DFT results

compound & system & method & remark & calculated mean energy of the minority-spin Ga p level in the gap (above the valence band edge) [eV] & calculated bottom of the minority-spin Ga p level in the gap (above the valence band edge) [eV] & calculated top of the minority-spin Ga p level in the gap (above the valence band edge) [eV] & filling of the minority-spin Ga p level in the gap [%] & share on Ga of the minority-spin Ga p level in the gap [%] \\
\hline
4H-SiC (space group P6₃mc) in which Ga replaces 2.78% of the C atoms (1.3×10²¹ cm⁻³) & neutral impurity under periodic boundary conditions, hexagonal-layer site surrounded by 4 Si, site-symmetry group 3m, cell held at the undoped r2SCAN lattice, without spin-orbit coupling & DFT-r2SCAN & not checked against measurements; another form is close in energy, and other methods may prefer it; the valence band edge is ill-defined & 0.97 & 0.47 & 1.64 & 69 & 31 \\